1. Mo4Al3 in No. 139: r2SCAN reflectance (450 nm) 56 %, reflectance (550 nm) 50 %, reflectance (633 nm) 51 %, reflectance (650 nm) 50 %
2. Rh2In2Sn in P4/mbm: r2SCAN reflectance (450 nm) 46 %, reflectance (550 nm) 51 %, reflectance (633 nm) 55 %, reflectance (650 nm) 55 %